Calculated properties

## interstitial O near the amorphous-SiO₂-on-amorphous-InGaZnO₄ interface (model 2), in a-SiO₂, 1.1 Å from interface 2, nearest neighbours 1 In + 1 O (q = +1) and 3 In (q = -2), EF at the top of the a-InGaZnO₄ valence band, vs. O₂ molecules
HISS results
remark: one site in one model; the defect moves or rebonds away from this site; not checked against measurements
formation energy (charge 0): 1.46 eV

## Co(0001) (clean surface), C atom (bonded to H, 2 C and Co; one of 5 alike) of intact adsorbed CoCp(CO)2, adsorbate coverage of 1.19 per nm²
r2SCAN+rVV10 results
bond length C-H: 1.08 Å
shortest bond length C-C: 1.42 Å
longest bond length C-C: 1.43 Å
bond length C-Co: 2.09 Å
height above the adsorbate-free surface's top heavy atom: 3.4 Å

## amorphous InGaZnO_x (In/Ga/Zn molar ratio 3/2/1), In atom (bonded to 6 O; 3.13 Å from the defect) at interstitial H (charge -1; as a hydroxyl; nearest metals Zn at 2.4 Å, Zn at 2.6 Å, Ga at 2.7 Å, In at 2.7 Å and In at 3.0 Å)
r²SCAN results
remark: not checked against measurements; a learned potential made the glass; metals trap two of the electrons, and in HSE06 such forms are almost never as stable as charge +1; includes a lasting rearrangement of the glass; without the cell's charged background, about 0.2 eV higher per unit of positive charge; with the core hole its sign may differ
initial-state In 1s binding-energy shift (relative to its element's mean in the defect-free film): 0.31 eV
initial-state In 1s binding-energy shift (relative to the same atom without the defect): 0.13 eV

## parallel-plate capacitor of wurtzite-type Al₀.₆₇Sc₀.₃₃N(0001) with both Mo(110) plates grounded, 8 cation planes thick, ordered alloy with zigzag chains of the rarer cation, at +1% biaxial strain, bcc Mo strained to fit the film, abrupt single-domain model
LDA on r2SCAN+rVV10 geometries results
remark: the same calculation in r2SCAN+rVV10 missed its lab check; includes any change in the interface's bonding
change in the electron barrier on polarization switching (pointing away from the electrode minus toward it): -0.27 eV

## single Ti atom adsorbed on clean ZrN(100)
RPBE results
remark: the same calculation in r2SCAN+rVV10 missed its lab check on metal adatoms; the program warned about an electronic state
adsorption energy from the free atom (negative if bound): -2.844 eV

## reactant complex of the gas-phase addition W((CH3)3CN)2(N(CH3)2)2 + N2H4 → W((CH3)3CNH)((CH3)3CN)(N(CH3)2)2(NH2NH), calculated as a singlet
PW6B95-D3(BJ)//ωB97X-D3(BJ) results
remark: not checked against measurements
enthalpy at 298 K relative to the separated reactants: -26.9 kJ/mol

## LiF surface with (100) orientation, ligand transfer F* + SiH4 → H* + SiH3F, which hands H to a top Li atom (originally bonded to 5 F), surface area of 1.18 nm² per cell
RPBE//r2SCAN+rVV10 results
remark: r2SCAN+rVV10 missed its lab check on barriers; no saddle was found; the product has a lower form
activation barrier (from the adsorbed state): 2.82 eV
overall barrier (largest rise from any state to a later one, desorption included): 2.94 eV

## gas-phase dissociation BMe2(CH2tBu) → BMe(CH2tBu) + CH3
CCSD(T)//ωB97X-D3(BJ) results
remark: not checked against measurements
bond dissociation energy at 0 K: 4.29 eV